Calculated properties

bixbyite indium oxide (Ia3̄), Ga_In–C_O center, charge +3, spin 1/2, on the In site with 6 O at a mean 2.19 Å, about C1 symmetry, nucleus: In with 5 O at 2.06 to 2.17 Å, 3.53 Å from the atom with the most spin
functional: DD-PBE0 on HSE06 geometries
remark: probably depends on the cell's size; the isotropic part lacks core polarization
¹¹⁵In isotropic hyperfine constant: 600 MHz
b(¹¹⁵In) (A∥ = a + 2b): 6.65 MHz

cubic indium phosphide (F4̄3m), V_In–S_P center, charge 0, spin 1, about Cs symmetry, nucleus: In with 4 P at 2.55 to 2.57 Å, 2.55 Å from the atom with the most spin, mean of 2 alike
functional: PBEsol on HSE06 geometries
remark: the ground state is unsure; the isotropic part lacks core polarization
¹¹⁵In isotropic hyperfine constant: -32.9 MHz
b(¹¹⁵In) (A∥ = a + 2b): 1.62 MHz